Formula & Symmetry & System & Method & Result \\
\hline
monoclinic In$_2$Sn(110) slab & C2/m & 8.4 Å slab & DFT-PBEsol & ⟨d$_{NN}$⟩ 3.057 Å; film thickness (nucleus to nucleus) 6.585 Å; closest atom–atom distance 3.041 Å \\
tetragonal MgY$_3$Ir$_2$(101) slab & P4/mmm & 9.9 Å slab & r²SCAN+rVV10 & mean density of states in a window of roughly ±0.2 eV centred on E$_F$ 0.745 states/eV per atom \\